Calculated properties

r2SCAN meta-GGA gives the neutral lithium vacancy (next to 5 Li, 4 N and 1 V) in alpha-lithium nitridovanadate (calculated in a cell of 48 atoms) a mean outward shift of the defect site's first shell of neighbours of -0.077 Å and a largest shift of a host atom of 0.422 Å.
r2SCAN+rVV10 gives the neutral bismuth vacancy in Ge₂BiGaTe₅ in R3m (calculated in a cell of 36 atoms) a mean outward shift of the defect site's first shell of neighbours of -0.069 Å and a largest shift of a host atom of 0.230 Å.
r2SCAN meta-GGA predicts that a neutral Nb vacancy in TiNbZn2 in P4/mmm (32-atom cell) has a mean outward shift of the defect site's first shell of neighbours of -0.045 Å and a largest shift of a host atom of 0.053 Å.
r2SCAN meta-GGA gives the neutral chlorine vacancy (site 1 of 5) in La₂Cl₅At in Pm (calculated in a cell of 32 atoms) a mean outward shift of the defect site's first shell of neighbours of -0.038 Å and a largest shift of a host atom of 0.212 Å.
r2SCAN meta-GGA predicts that a neutral Zn vacancy (site 2 of 3) in ZnO in R3m (24-atom cell) has a mean outward shift of the defect site's first shell of neighbours of 0.157 Å and a largest shift of a host atom of 0.179 Å.
r2SCAN meta-GGA predicts that the neutral scandium vacancy (site 3 of 3) in Sc₅AsTe₅ in C2/m (calculated in a cell of 33 atoms) has a mean outward shift of the defect site's first shell of neighbours of 0.006 Å and a largest shift of a host atom of 0.101 Å.
r2SCAN+D3(BJ) predicts that a neutral selenium-on-sulfur antisite (site 4 of 6) in TaMoS₃Se in P3m1 (calculated in a cell of 36 atoms) has a mean outward shift of the defect site's first shell of neighbours of 0.042 Å and a largest shift of a host atom of 0.045 Å.
r2SCAN+D3(BJ) gives the neutral platinum vacancy (next to 1 S, 3 Se and 2 Te) in ordered PtS₀.₂₅Se₁.₂₅Te₀.₅ in Pm (calculated in a cell of 24 atoms) a mean outward shift of the defect site's first shell of neighbours of -0.117 Å and a largest shift of a host atom of 0.530 Å.
r2SCAN meta-GGA gives the neutral lanthanum vacancy (site 2 of 2) in La₃ScO₆ in Amm2 (calculated in a cell of 30 atoms) a mean outward shift of the defect site's first shell of neighbours of 0.249 Å and a largest shift of a host atom of 0.561 Å.
r2SCAN meta-GGA gives the neutral oxygen vacancy (next to 1 Li and 1 Ta) in LiBa₃Ta₂O₉ in P-3m1 (calculated in a cell of 30 atoms) a mean outward shift of the defect site's first shell of neighbours of 0.277 Å and a largest shift of a host atom of 0.477 Å.
r2SCAN meta-GGA gives the neutral copper vacancy (next to 6 Al and 4 Cu) in CoCu₅Al₄ in C2/m (calculated in a cell of 30 atoms) a mean outward shift of the defect site's first shell of neighbours of -0.058 Å and a largest shift of a host atom of 0.177 Å.
GGA-PBEsol gives a neutral F vacancy (next to 2 Bi, 8 F, 1 Hg and 1 Na) in NaHgBiF6 in P3 (27-atom cell) a mean outward shift of the defect site's first shell of neighbours of -0.063 Å and a largest shift of a host atom of 0.541 Å.
GGA-PBEsol gives the neutral silicon vacancy in USiS in P4/nmm (calculated in a cell of 24 atoms) a mean outward shift of the defect site's first shell of neighbours of 0.092 Å and a largest shift of a host atom of 0.092 Å.
r2SCAN meta-GGA gives the neutral platinum vacancy (site 2 of 4) in Sc₂TiPt₉ in P4/mmm (calculated in a cell of 24 atoms) a mean outward shift of the defect site's first shell of neighbours of -0.029 Å and a largest shift of a host atom of 0.094 Å.
r2SCAN meta-GGA gives the neutral chlorine vacancy in Cs₂TlTiCl₆ in R-3 (calculated in a cell of 30 atoms) a mean outward shift of the defect site's first shell of neighbours of -0.014 Å and a largest shift of a host atom of 1.672 Å.
GGA-PBEsol gives a neutral Mn vacancy (12-fold site) in LaMn12 in I4/mmm (26-atom cell) (remark: doubtful) a mean outward shift of the defect site's first shell of neighbours of -0.017 Å and a largest shift of a host atom of 0.187 Å.
r2SCAN meta-GGA gives the neutral boron vacancy (site 4 of 6) in FeCoNiB₃ in Cm (calculated in a cell of 36 atoms) (remark: doubtful) a mean outward shift of the defect site's first shell of neighbours of -0.011 Å and a largest shift of a host atom of 0.062 Å.
r2SCAN meta-GGA predicts that the neutral arsenic vacancy (site 3 of 5) in In₄Ga₂PAs₅ in Pm (calculated in a cell of 24 atoms) has a mean outward shift of the defect site's first shell of neighbours of -0.162 Å and a largest shift of a host atom of 0.492 Å.
r2SCAN meta-GGA gives a neutral iridium-on-zirconium antisite in Zr₃IrGa₅ in P31m (calculated in a cell of 27 atoms) a mean outward shift of the defect site's first shell of neighbours of -0.026 Å and a largest shift of a host atom of 0.231 Å.
r2SCAN meta-GGA predicts that the neutral scandium vacancy (next to 1 C and 2 N) in Sc₄CN in P2/m (calculated in a cell of 24 atoms) has a mean outward shift of the defect site's first shell of neighbours of 0.216 Å and a largest shift of a host atom of 0.253 Å.
r2SCAN meta-GGA predicts that a neutral Y vacancy in YCu2As2 in P-3m1 (30-atom cell) has a mean outward shift of the defect site's first shell of neighbours of 0.005 Å and a largest shift of a host atom of 0.030 Å.
r2SCAN+rVV10 gives a neutral Mo vacancy (next to 2 S and 4 Se) in NbMo3S3Se5 in Cm (24-atom cell) a mean outward shift of the defect site's first shell of neighbours of 0.052 Å and a largest shift of a host atom of 0.469 Å.
r2SCAN meta-GGA gives the neutral niobium vacancy (8-fold site) in hexagonal Nb₅Ge₃ (calculated in a cell of 32 atoms) a mean outward shift of the defect site's first shell of neighbours of -0.101 Å and a largest shift of a host atom of 0.197 Å.
r2SCAN meta-GGA gives a neutral bismuth-on-gold antisite in AuSnBi in F-43m (calculated in a cell of 24 atoms) a mean outward shift of the defect site's first shell of neighbours of 0.178 Å and a largest shift of a host atom of 0.184 Å.
r2SCAN meta-GGA predicts that the neutral tungsten vacancy (site 3 of 3) in ordered W₀.₇₅Mo₀.₂₅Ru₃ in Pmm2 (calculated in a cell of 32 atoms) has a mean outward shift of the defect site's first shell of neighbours of -0.034 Å and a largest shift of a host atom of 0.077 Å.
r2SCAN meta-GGA gives the neutral aluminum vacancy (next to 2 P and 2 Sb) in ordered AlP₀.₂Sb₀.₈ in Imm2 (calculated in a cell of 70 atoms) a mean outward shift of the defect site's first shell of neighbours of -0.122 Å and a largest shift of a host atom of 0.475 Å.
r2SCAN+D3(BJ) predicts that the neutral sulfur vacancy in AlSBr in C2/m (calculated in a cell of 36 atoms) has a mean outward shift of the defect site's first shell of neighbours of 0.056 Å and a largest shift of a host atom of 1.079 Å.
r2SCAN meta-GGA predicts that the neutral scandium vacancy in MgSc₂Au in P4/mmm (calculated in a cell of 32 atoms) has a mean outward shift of the defect site's first shell of neighbours of -0.064 Å and a largest shift of a host atom of 0.624 Å.
GGA-PBEsol gives the neutral germanium vacancy in ordered Fe₃Ge₀.₅Si₀.₅ in P4/mmm (calculated in a cell of 32 atoms) a mean outward shift of the defect site's first shell of neighbours of -0.050 Å and a largest shift of a host atom of 0.059 Å.
r2SCAN meta-GGA predicts that the neutral selenium vacancy (site 7 of 7) in Pb₇Bi₄Se₁₃ in P-1 (calculated in a cell of 48 atoms) has a mean outward shift of the defect site's first shell of neighbours of -0.170 Å and a largest shift of a host atom of 0.551 Å.
r2SCAN meta-GGA predicts that a neutral As vacancy in Mo2P3As in Cm (36-atom cell) has a mean outward shift of the defect site's first shell of neighbours of -0.051 Å and a largest shift of a host atom of 0.326 Å.
r2SCAN+rVV10 gives a neutral sulfur-on-selenium antisite (site 2 of 5) in ordered MoS₀.₅Se₁.₂₅Te₀.₂₅ in P3m1 (calculated in a cell of 36 atoms) a mean outward shift of the defect site's first shell of neighbours of -0.041 Å and a largest shift of a host atom of 0.042 Å.